First-principles data

Within r²SCAN, SrPt4Tl (F-43m) is found to have a reflectance (450 nm) of 57 %, a reflectance (550 nm) of 59 %, a reflectance (633 nm) of 58 % and a reflectance (650 nm) of 56 %.
Co5Fe3 (No. 65) was studied in r²SCAN, where its reflectance (450 nm) equals 50 %, its reflectance (550 nm) equals 52 %, its reflectance (633 nm) equals 52 % and its reflectance (650 nm) equals 52 %.
Within r²SCAN, In2CuNi3Zr2 (No. 156) is found to have a reflectance (450 nm) of 49 %, a reflectance (550 nm) of 50 %, a reflectance (633 nm) of 45 % and a reflectance (650 nm) of 43 %.
Within r²SCAN, NiSc2P (No. 38) is found to have a reflectance (450 nm) of 47 %, a reflectance (550 nm) of 48 %, a reflectance (633 nm) of 50 % and a reflectance (650 nm) of 49 %.
Within r²SCAN, CaPt6B4 (P-3m1) is found to have a reflectance (450 nm) of 38 %, a reflectance (550 nm) of 42 %, a reflectance (633 nm) of 52 % and a reflectance (650 nm) of 53 %.
GaHfPd2 (No. 194) was studied in r²SCAN, where its reflectance (450 nm) equals 45 %, its reflectance (550 nm) equals 35 %, its reflectance (633 nm) equals 28 % and its reflectance (650 nm) equals 32 %.
Ga5PtSc (No. 123) was studied in r²SCAN, where its reflectance (450 nm) equals 58 %, its reflectance (550 nm) equals 60 %, its reflectance (633 nm) equals 59 % and its reflectance (650 nm) equals 58 %.
In7Ag (No. 225) was studied in r²SCAN, where its reflectance (450 nm) equals 89 %, its reflectance (550 nm) equals 91 %, its reflectance (633 nm) equals 90 % and its reflectance (650 nm) equals 90 %.
Within r²SCAN, Zn11Ba (No. 141) is found to have a reflectance (450 nm) of 73 %, a reflectance (550 nm) of 74 %, a reflectance (633 nm) of 75 % and a reflectance (650 nm) of 74 %.
TaRh8 (I4/mmm) was studied in r²SCAN, where its reflectance (450 nm) equals 64 %, its reflectance (550 nm) equals 64 %, its reflectance (633 nm) equals 73 % and its reflectance (650 nm) equals 74 %.
ZrRuAl3 (Pm-3m) was studied in r²SCAN, where its reflectance (450 nm) equals 50 %, its reflectance (550 nm) equals 47 %, its reflectance (633 nm) equals 52 % and its reflectance (650 nm) equals 52 %.
Within r²SCAN, Ag6YSi2 (No. 123) is found to have a reflectance (450 nm) of 51 %, a reflectance (550 nm) of 53 %, a reflectance (633 nm) of 63 % and a reflectance (650 nm) of 65 %.
Within r²SCAN, Zn3Pd4Ti (No. 139) is found to have a reflectance (450 nm) of 62 %, a reflectance (550 nm) of 61 %, a reflectance (633 nm) of 58 % and a reflectance (650 nm) of 57 %.
Within r²SCAN, Pd3La4Si (No. 25) is found to have a reflectance (450 nm) of 44 %, a reflectance (550 nm) of 50 %, a reflectance (633 nm) of 53 % and a reflectance (650 nm) of 54 %.
Within r²SCAN, SnPd3Ca2Ge4 (No. 115) is found to have a reflectance (450 nm) of 46 %, a reflectance (550 nm) of 50 %, a reflectance (633 nm) of 57 % and a reflectance (650 nm) of 57 %.
AlAuZr2 (No. 123) was studied in r²SCAN, where its reflectance (450 nm) equals 48 %, its reflectance (550 nm) equals 55 %, its reflectance (633 nm) equals 56 % and its reflectance (650 nm) equals 55 %.
RuZrB4 (No. 65) was studied in r²SCAN, where its reflectance (450 nm) equals 49 %, its reflectance (550 nm) equals 50 %, its reflectance (633 nm) equals 52 % and its reflectance (650 nm) equals 53 %.
Within r²SCAN, PuHSe (P-6m2) is found to have a reflectance (450 nm) of 28 %, a reflectance (550 nm) of 24 %, a reflectance (633 nm) of 23 % and a reflectance (650 nm) of 23 %.
AuIr2RhLa6 (No. 146) was studied in r²SCAN, where its reflectance (450 nm) equals 44 %, its reflectance (550 nm) equals 43 %, its reflectance (633 nm) equals 46 % and its reflectance (650 nm) equals 47 %.
Within r²SCAN, Zr2TiAuN (P4/mmm) is found to have a reflectance (450 nm) of 52 %, a reflectance (550 nm) of 53 %, a reflectance (633 nm) of 52 % and a reflectance (650 nm) of 52 %.
Within r²SCAN, Ir2Mg4GeSi (No. 187) is found to have a reflectance (450 nm) of 50 %, a reflectance (550 nm) of 50 %, a reflectance (633 nm) of 50 % and a reflectance (650 nm) of 49 %.
BaRhSn (P21/c) was studied in r²SCAN, where its reflectance (450 nm) equals 42 %, its reflectance (550 nm) equals 45 %, its reflectance (633 nm) equals 47 % and its reflectance (650 nm) equals 48 %.
Within r²SCAN, Pt6RhMo (No. 12) is found to have a reflectance (450 nm) of 70 %, a reflectance (550 nm) of 74 %, a reflectance (633 nm) of 76 % and a reflectance (650 nm) of 76 %.
W3Nb (No. 123) was studied in r²SCAN, where its reflectance (450 nm) equals 53 %, its reflectance (550 nm) equals 55 %, its reflectance (633 nm) equals 59 % and its reflectance (650 nm) equals 60 %.